DFT results

trigonal Sr₃WCr₂MnCu₂ (No. 164) was studied in DFT-r2SCAN, where its ρ equals 5.11 g cm⁻³, its E_compound − E_competing phases equals 58 meV atom⁻¹, its crystal binding energy relative to isolated atoms equals 3.47 eV atom⁻¹ and its density of states at the Fermi energy equals 0.53 per eV per atom.
Within DFT-r2SCAN, orthorhombic Y₂Sc₃Ni₃ (No. 57) (remark: the magnetic order is undecided) is found to have a net magnetization of 0.08 μB per atom.
Within DFT-r2SCAN, monoclinic Zn₇Be₇Se₁₀S₄ (No. 9) is found to have a ΔH_f of -0.94 eV atom⁻¹.
Within r²SCAN+rVV10, orthorhombic WNi₃P₄ (No. 59) (non-spin-polarized) is found to have a ΔH_f of -0.34 eV atom⁻¹.
Within DFT-r2SCAN, Ti3Mn4Ru2Ge3 (I4/mmm) is found to have a ΔH_f of -0.39 eV atom⁻¹.
tetragonal ScTiOsAu (No. 129) was studied in DFT-PBEsol, where its bulk modulus K equals 158 GPa.
Within r²SCAN+U+rVV10, monoclinic Fe₃O₄(OH)·2H₂O (No. 9) is found to have a net magnetization of 0.00 μB per atom.
Within DFT-r2SCAN, hexagonal Ni₆ZnSn (No. 187) is found to have a mean atomic volume of 11.9 A^3/atom.
tetragonal CrMn₂Pd (No. 123) was studied in DFT-r2SCAN, where its largest local moment equals 3.90 μB, its J_s equals 0.00 T and its absolute spin polarisation at the Fermi level equals 0.00 %.
ZnFe2GeN4 (I-4) was studied in DFT-r2SCAN, where its mean atomic volume equals 11.3 A^3/atom.
Within DFT-r2SCAN, monoclinic AgHf₂O₃(BO₃) (No. 14) is found to have a net magnetization of 0.00 μB per atom.
Sc2Te3 (R-3m) was studied in r²SCAN+rVV10, where its ΔH_f equals -1.38 eV atom⁻¹.
Within r²SCAN+U, orthorhombic AgFe₂OF₅ (No. 51) is found to have a mean atomic volume of 12.8 A^3/atom.
Within r²SCAN+U, AlVBO4 (Pnma) is found to have a net magnetization of 0.00 μB per atom.
Within DFT-r2SCAN, monoclinic AgTiVO₅ (No. 12) is found to have a ΔH_f of -2.37 eV atom⁻¹.
orthorhombic BaTaO₂N (barium tantalum oxynitride) (No. 26) (light: lamp, lifetime: 1, gap: HSE06, bands: semilocal, shift: -0.6) was studied in a photovoltaic cell's simulation (drift-diffusion from r²SCAN+rVV10 and HSE06, with an input set by hand) (remark: with an input set by hand), where its PCE under the lamp equals 14.5 %, its open-circuit voltage (V_OC) under the lamp equals 0.63 V, its short-circuit current per unit incident power under lamp illumination equals 324 mA/W and its J–V curve fill factor under lamp irradiation equals 71 %.
monoclinic BiNbSbSe₆ (No. 5) was studied in r²SCAN+rVV10, where its net magnetization equals 0.00 μB per atom.
Within linear response in PBEsol, L12 Ni₃Ge is found to have an electron-phonon coupling constant λ of 0.11.
Within r²SCAN+rVV10, monoclinic YAu₃P₂ (No. 15) is found to have a ρ of 9.97 g cm⁻³, an E_compound − E_competing phases of 88 meV atom⁻¹, a crystal binding energy relative to isolated atoms of 4.39 eV atom⁻¹ and a density of states at the Fermi energy of 0.13 per eV per atom.
Within DFT-r2SCAN, MnTiN (P4/mmm) is found to have a bulk modulus K of 171 GPa.
Within DFT-r2SCAN, rhombohedral BeW₂N₄ (112̄0) (No. 160) is found to have a WF of 4.14 eV.
Within r²SCAN+rVV10, Bi2Sn2O5 (P21) is found to have a ρ of 7.93 g cm⁻³, an E_compound − E_competing phases of 61 meV atom⁻¹ and a crystal binding energy relative to isolated atoms of 4.42 eV atom⁻¹.
Within r²SCAN+rVV10, ZrMnP2S (P21/m) is found to have a largest local moment of 3.98 μB, a J_s of 0.00 T, an absolute spin polarisation at the Fermi level of 0.00 % and an energy advantage of parallel spin alignment over the best alternative arrangement of -28 meV per magnetic atom.
Fe3InO6 (Cm) was studied in r²SCAN+U, where its ΔH_f equals -1.70 eV atom⁻¹.